Computed values

OFR2 run on inverse Heusler CoFe₂Si (F4̄3m, cubic) (remark: doubtful: it includes the strain energy of another functional's geometry) finished: formation energy = -0.38 eV per atom
DFT-HSE06 run on SnPbCdZnK₄ (Cm, monoclinic) finished: formation energy = -0.20 eV per atom